Calculated properties

| crystal | symmetry | system | functional | remark | result |
|---|---|---|---|---|---|
| monoclinic Ni1 O5 Se2 | C2/c, monoclinic | Ni-site Fe, 1-in-4 replacement | GGA-PBEsol | doubtful: the moment doesn't fit the electron count, so bands are partly filled on this k-mesh | total spin moment m_s of the cell 2.219 μ_B; maximum site-projected spin moment 3.519 μ_B |
| orthorhombic Ba2 O5 Rb1 Ta1 | Immm, orthorhombic | - | MACE-MPA-0 (machine-learned potential) | - | bulk modulus 71 GPa |
| infinite-layer CaCuO2 | - | - | GGA-PBEsol | - | density of states within about 0.4 eV of the Fermi energy 0.187 states/eV per atom |
| tetragonal Ir1 Nd1 Si3 | I4mm, tetragonal | - | HISS | - | density of states within about 0.2 eV of the Fermi energy 0.216 states/eV per atom; spin polarization around the Fermi energy -2.39 %; maximum site-projected spin moment 3.016 μ_B |
| orthorhombic Nb1 Rh5 | Cmmm, orthorhombic | (100) surface plane, 3.8 Å thick | HISS | - | density of states within about 0.2 eV of the Fermi energy 0.810 states/eV per atom |
| trigonal Hf2 S1 Se5 Sn1 | P3m1, trigonal | neutral Se-site vacancy (site 3 of 5), 36-atom simulation cell | DD-r²SCANH | - | calculated largest eigenvalue gap in the neighborhood of the Fermi level 0.974 eV; calculated HOMO-LUMO energy gap ΔE_HL 0.974 eV |
| Rh4InSn6 | I-42m | (001) surface, 9.7 Å film | PET-MAD-S 1.6 (machine-learned potential) | - | surface formation energy 1.17 J m-2 |
| hexagonal Mg1 Sr1 Zn1 | P-6m2, hexagonal | (11-20) surface plane, 12.0 Å thick | HSE | doubtful | density of states within about 0.2 eV of the Fermi energy 0.567 states/eV per atom |
| orthorhombic Au1 Ca1 Ga1 | Imm2, orthorhombic | (100) surface plane, 9.0 Å thick | GGA-PBEsol | - | surface formation energy 1.06 J m-2 |
| monoclinic Ag1 Ge1 Pt2 | C2/m, monoclinic | - | HISS+SOC | - | density of states within about 0.4 eV of the Fermi energy 0.253 states/eV per atom |
| orthorhombic Al2 Ca2 O5 | Ima2, orthorhombic | Al-site Ti (4-fold site), 1-in-8 replacement | LDA | - | total spin moment m_s of the cell 1 μ_B; maximum site-projected spin moment 0.918 μ_B |
| monoclinic As5 Ga4 In2 Sb1 | Pm, monoclinic | neutral In-site vacancy (next to 4 As), 24-atom simulation cell | vdW-DF-cx | - | calculated HOMO-LUMO energy gap ΔE_HL 0.000 eV |
| C1 Se3 Ta3 | - | neutral Ta-site vacancy in a sheet, 28-atom simulation cell | GGA-PBEsol | doubtful | vacuum work function 4.98 eV |
| weissbergite (TlSbS2) | - | (001) surface plane, 11.2 Å thick | r²SCAN | - | surface formation energy 0.16 J m-2 |
| tetragonal Ca1 Pd4 Sn2 | I4/mcm, tetragonal | Pd-site Cd, 1-in-16 replacement | HISS | - | density of states within about 0.4 eV of the Fermi energy 0.312 states/eV per atom |
| rhombohedral Ag1 Al1 Se2 | R-3m, rhombohedral | (11-20) surface plane, 5.6 Å thick | SCAN | doubtful: it includes the strain energy of another functional's geometry | surface formation energy 0.46 J m-2 |